{"formula": "NaAlSe2", "sg": "P-3m1, #164", "xc": "r²SCAN", "mean lattice thermal conductivity at 300 K [W/(m K)]": 4.501, "lattice thermal conductivity across the c axis at 300 K [W/(m K)]": 5.407, "lattice thermal conductivity along the c axis at 300 K [W/(m K)]": 2.691, "mean lattice thermal conductivity at 300 K with a single isotope of each element [W/(m K)]": 4.586}
{"formula": "LaCO", "sg": "C2/m, #12", "xc": "PBEsol", "volume [Å³/atom]": 16.7}